## Si(100)-(2×1):H with one H on each dimer atom, etch step F2(g) → F (on a further Si and a further Si) + F (on the site's own Si), with the surface's Si-Si parted (the first reaction of F2 near the Si-Si dimer bond of (*Si)2(*SiH)SiH), lateral cell area of 1.18 nm²
r2SCAN+rVV10 results
zero-point correction to the reaction energy (from the separated reactants to the product): 0.05 eV

## α-cristobalite SiO2(101) with 4.9 single silanols per nm², reaction O-Hf(NEtMe)3* + O → O-HfO(NEtMe)2* + NEtMe (ligand's substitution by a radical; following O-H* + Hf(NEtMe)4 → O-Hf(NEtMe)3* + HNEtMe; the grafted Hf is bonded to one O and one OH of the surface), 1.63 nm² cell
r2SCAN+rVV10 results
zero-point correction to the reaction energy (from the separated reactants to the separated products): -0.05 eV

## Si0.5Ge0.5(100)-(2×1), with one H on each dimer atom, etch step (*Ge)2(*SiH)GeH + Cl(g) → (*Ge)2(*SiH)Ge• + HCl(g) (Cl• taking H), 1.22 nm² cell
r2SCAN+rVV10 results
remark: one random arrangement of the alloy; without the halogen atom's spin-orbit coupling
zero-point correction to the reaction energy (from the separated reactants to the separated products): -0.02 eV

## clean (0001) surface of rhenium, etch step Cl2(g) → 2 Cl (each on 3 Re) (Cl2 breaking its Cl-Cl bond), lateral cell area of 1.05 nm²
r2SCAN+rVV10 results
zero-point correction to the reaction energy (from the separated reactants to the product): 0.03 eV

## hydroxyl-covered α-Al2O3(0001) surface bearing 15.3 bridging OH groups nm⁻², reaction O-SiMe3* + Al2Me6 → O-Al2Me5* + SiMe4 (inhibitor's displacement; following O-H* + SiMe3(NMe2) → O-SiMe3* + HNMe2; the grafted Si is bonded to one O of the surface), 1.37 nm² slab cell
r2SCAN+rVV10 results
remark: other bonds change too
zero-point correction to the reaction energy (from the separated reactants to the separated products): 0.01 eV

## Ge(111) whose top-layer Ge atoms each carry one Cl, etch step (*Ge)GeCl3 + HCl(g) → *GeH + GeCl4(g) (HCl breaking the last Ge-Ge back bond; once the site has reacted with 2 HCl), lateral cell area of 1.25 nm²
r2SCAN+rVV10 results
remark: includes the strain of a crowded layer; other bonds change too
zero-point correction to the reaction energy (from the separated reactants to the separated products): 0.03 eV